At the CCSD(T)//ωB97X-D3(BJ) level, the gas-phase EI fragmentation SbFBr + e⁻ → [SbF]⁺ + Br + 2e⁻ (remark: not checked against measurements) shows a thermochemical reaction threshold ΔE(0 K) of 11.30 eV. At the B2GP-PLYP-D3(BJ)//ωB97X-D3(BJ) level, the gas-phase electron-impact dissociative ionization AlCl(AsH3) + e⁻ → AsH3⁺ + AlCl + 2e⁻ (remark: not checked against measurements) shows a thermochemical reaction threshold ΔE(0 K) of 9.76 eV. At the ωB97M-V//ωB97X-D3(BJ) level, the Cl⁻ + Ir(CO)⁺ ion-pair channel of gas-phase IrCl(CO) under electron impact (remark: not checked against measurements) shows a thermochemical reaction threshold ΔE(0 K) of 8.33 eV. At the r2SCAN-D4//ωB97X-D3(BJ) level, the reaction SiCl(NH2)2(g) + e⁻ → Si(NH2)2(g) + Cl⁻(g) (remark: not checked against measurements) shows a thermochemical reaction threshold ΔE(0 K) of -0.53 eV. At the r2SCAN-D4//ωB97X-D3(BJ) level, the gas-phase dissociative ionization e⁻ + Zn(NEtMe)2 → Zn(NEtMe)⁺ + NEtMe + 2 e⁻ (remark: not checked against measurements) shows a thermochemical reaction threshold ΔE(0 K) of 9.89 eV. At the PBE0-D3(BJ)//ωB97X-D3(BJ) level, the gas-phase dissociative electron attachment e⁻ + WOCl → WCl + O⁻ (remark: not checked against measurements) shows a thermochemical reaction threshold ΔE(0 K) of 5.97 eV. At the ωB97M-V//ωB97X-D3(BJ) level, the gas-phase dissociative electron attachment e⁻ + BCl2(NEt2) → BCl2 + NEt2⁻ (remark: not checked against measurements) shows a thermochemical reaction threshold ΔE(0 K) of 4.76 eV. At the B2GP-PLYP-D3(BJ)//ωB97X-D3(BJ) level, the gas-phase dissociative ionization e⁻ + GaMe3(SMe2) → GaMe3 + Me2S⁺ + 2 e⁻ (remark: not checked against measurements) shows a thermochemical reaction threshold ΔE(0 K) of 9.13 eV. According to B2GP-PLYP-D3(BJ)//ωB97X-D3(BJ), the Cl⁻ + SiCl(NH2)2⁺ ion-pair channel of gas-phase SiCl2(NH2)2 under electron impact (remark: not checked against measurements) has a thermochemical reaction threshold ΔE(0 K) of 7.50 eV. At the r2SCAN-D4//ωB97X-D3(BJ) level, the gas-phase electron-impact dissociative ionization As(NH2) + e⁻ → As⁺ + NH2 + 2e⁻ (remark: not checked against measurements; a ground state's spin is unsure; an atom's spin-orbit lowering may be too small) shows a thermochemical reaction threshold ΔE(0 K) of 12.57 eV. At the ωB97M-V//ωB97X-D3(BJ) level, the reaction ZrF2(OH)(g) + e⁻ → ZrF(OH)(g) + F⁻(g) (remark: not checked against measurements; a ground state's spin is unsure) shows a thermochemical reaction threshold ΔE(0 K) of 3.64 eV. At the ωB97M-V//ωB97X-D3(BJ) level, the gas-phase EI fragmentation MnOCl2 + e⁻ → [MnCl2]⁺ + O + 2e⁻ (remark: not checked against measurements; unsure, as CCSD(T) disagrees) shows a thermochemical reaction threshold ΔE(0 K) of 12.90 eV. According to ωB97M-V//ωB97X-D3(BJ), the gas-phase ion-pair formation e⁻ + GeMe(OMe) → Ge(OMe)⁺ + CH3⁻ + e⁻ (remark: not checked against measurements) has a thermochemical reaction threshold ΔE(0 K) of 9.16 eV. According to B2GP-PLYP-D3(BJ)//ωB97X-D3(BJ), the gas-phase dissociative electron attachment e⁻ + 4-CF3C6H4NH2 → C6H6N⁻ (SMILES Nc1cc[c]cc1) + CF3 (parent molecule: 4-(trifluoromethyl)aniline) (remark: not checked against measurements) has a thermochemical reaction threshold ΔE(0 K) of 3.84 eV. At the CCSD(T)//ωB97X-D3(BJ) level, the gas-phase EI fragmentation IrOF + e⁻ → [IrF]⁺ + O + 2e⁻ (remark: not checked against measurements; a large triples correction; includes a large, rough spin-orbit shift) shows a thermochemical reaction threshold ΔE(0 K) of 15.50 eV. At the ωB97M-V//ωB97X-D3(BJ) level, the gas-phase ion-pair formation e⁻ + RuMeCl2 → RuCl2⁻ + CH3⁺ + e⁻ (remark: not checked against measurements) shows a thermochemical reaction threshold ΔE(0 K) of 8.84 eV.